DFT results

[PBEsol] Cs4LiNi5S8 (Cm), far configuration (remark: doubtful: the moment doesn't fit the electron count, so bands are partly filled on this k-mesh): total spin moment ms of the cell = 1.703 μB, highest spin magnetic moment among all atomic sites = 0.229 μB
[PBEsol] Pd4Au5 (Immm), (001) surface, 11.9 Å film: electron work function = 5.28 eV
[BEEF-vdW] BaZn2Sb2 (P4/nmm), (100) surface plane, slab thickness = 10.1 Å: electron work function = 3.78 eV
[HSE06] Ca4BiTe2Br (I4/mmm), (100) surface plane, slab thickness = 9.4 Å: mean distance to the closest neighbouring atom = 3.103 angstrom, geometric slab thickness excluding atomic radii = 6.564 angstrom, shortest interatomic distance = 3.014 angstrom